Computed values

Crystal, Symmetry, System, Theory, Peak n-type ZT at 600 K with the lattice thermal conductivity scaled from 300 K
copper cadmium aluminum sulfide CuCd2AlS4, "I-4, No. 82", -, "derived from AMSET without the carriers' screening of phonons (r2SCAN's bands fitted to HSE06's, with spin-orbit coupling), and from the phonons' Boltzmann equation (r2SCAN)", 0.092
Cd3Te2S, P3m1, -, "derived from AMSET without the carriers' screening of phonons (r2SCAN's bands fitted to HSE06's, with spin-orbit coupling), and from the phonons' Boltzmann equation (r2SCAN)", 0.133
BaCuSiTe3, Pc, -, "derived from AMSET without the carriers' screening of phonons (r2SCAN's bands fitted to HSE06's, with spin-orbit coupling), and from the phonons' Boltzmann equation (r2SCAN+rVV10)", 0.76
Ba3Sb2P, "P-62m, No. 189", -, "derived from AMSET without the carriers' screening of phonons (r2SCAN's bands fitted to HSE06's, with spin-orbit coupling), and from the phonons' Boltzmann equation (r2SCAN)", 0.623
InGeSe3, "R-3, No. 148", temperature: 300, "derived from AMSET without the carriers' screening of phonons (r2SCAN's bands fitted to HSE06's, with spin-orbit coupling), and from the phonons' Boltzmann equation (r2SCAN+rVV10)", 0.181
lanthanum yttrium sulfide LaY3S6, "P2_1/m, No. 11", -, "derived from AMSET without the carriers' screening of phonons (r2SCAN's bands fitted to HSE06's, with spin-orbit coupling), and from the phonons' Boltzmann equation (r2SCAN+rVV10)", 0.077
LiGaTeS, "Pna2_1, No. 33", temperature: 300, "derived from AMSET without the carriers' screening of phonons (r2SCAN's bands fitted to HSE06's, with spin-orbit coupling), and from the phonons' Boltzmann equation (r2SCAN+rVV10)", 0.289
stannite CuZn2InS4, -, -, "derived from AMSET without the carriers' screening of phonons (r2SCAN's bands fitted to HSE06's, with spin-orbit coupling), and from the phonons' Boltzmann equation (r2SCAN)", 0.044
Ag2Ga2TeS3, C2, -, "derived from AMSET without the carriers' screening of phonons (r2SCAN's bands fitted to HSE06's, with spin-orbit coupling), and from the phonons' Boltzmann equation (r2SCAN)", 0.58
InSiSe3, "P-31m, No. 162", -, "derived from AMSET without the carriers' screening of phonons (r2SCAN's bands fitted to HSE06's, with spin-orbit coupling), and from the phonons' Boltzmann equation (r2SCAN+rVV10)", 0.14
rubidium silver hafnium telluride RbAgHfTe3, "P2_1/m, No. 11", -, "derived from AMSET without the carriers' screening of phonons (r2SCAN's bands fitted to HSE06's, with spin-orbit coupling), and from the phonons' Boltzmann equation (r2SCAN+rVV10)", 0.424
defect chalcopyrite mercury thiogallate, -, -, "derived from AMSET without the carriers' screening of phonons (r2SCAN's bands fitted to HSE06's, with spin-orbit coupling), and from the phonons' Boltzmann equation (r2SCAN)", 0.144